DFT results

oxygen vacancy, amorphous InGaZnO₄, 3 K/ps cooling was studied in HSE06 (relaxed in HSE06) (remark: a learned potential made the glass; probably too shallow; leaves out levels buried in the valence band; some of its traps are shallow in r2SCAN, and may ionise in a larger cell), where its standard deviation among sites of the filled Kohn-Sham defect level, charge state 0 equals 0.34 eV.
Within DD-PBE0, H interstitial in amorphous In-Ga-Zn-O (In:Ga:Zn = 5:1:6) (remark: a learned potential made the glass; not checked against measurements; leaves out levels buried in the valence band; some of its traps are shallow in r2SCAN, and may ionise in a larger cell) is found to have a standard deviation over sites of the filled Kohn-Sham defect level (charge -1, as a hydroxyl beside two trapped electrons) of 0.33 eV.
Within HISS, V_O in amorphous Ga-Zn-O (Ga:Zn = 1:1 at. ratio) (remark: a learned potential made the glass; leaves out levels buried in the valence band) is found to have a standard deviation among sites of the filled Kohn-Sham defect level, charge state 0 of 0.40 eV.